β-phase Si3N4 (0001) surface with areal densities of 6.0 NH2/nm² and 6.0 NH/nm², band of the antisymmetric N-H stretch of hydrogen-bonded NH2 bonded to Si (one mode per cell) at the reacting site after the step N-H* + Ru(EtCp)(dmpd) → N-Ru(EtCp)* + Hdmpd (dmpd = 2,4-dimethylpentadienyl), 1.5 nm² per periodic cell / r²SCAN+rVV10 (remark: such values missed their lab check in r2SCAN+rVV10; the product may have lower forms; rough for a hydrogen-bonded group) / Morse-corrected vibrational frequency 3396 cm-1